First-principles data

YCoGe₂ in Cmcm | r²SCAN with spin–orbit coupling + Boltzmann transport (remark: the same calculation in r2SCAN missed its lab check) | EMFP at 295 K, ∥ a (ρλ product / phonon-limited resistivity) 6.59 nm | electron mean free path in the b direction at 295 K, as the ρλ product over the electron-phonon resistivity 6.03 nm | electron mean free path λ along c at 295 K, from the ρλ product and the phonon-limited resistivity 6.61 nm | a-axis electron mean free path at 295 K (current-weighted average) 6.96 nm | λ_e along b (current-weighted, T = 295 K) 6.40 nm | current-weighted electron mean free path along the c axis at 295 K 6.79 nm
alpha-WB | r²SCAN + Boltzmann transport (remark: this method missed its lab check) | EMFP at 295 K, ∥ a (ρλ product / phonon-limited resistivity) 6.95 nm | electron mean free path λ along c at 295 K, from the ρλ product and the phonon-limited resistivity 7.80 nm | a-axis electron mean free path at 295 K (current-weighted average) 7.61 nm | current-weighted electron mean free path along the c axis at 295 K 8.18 nm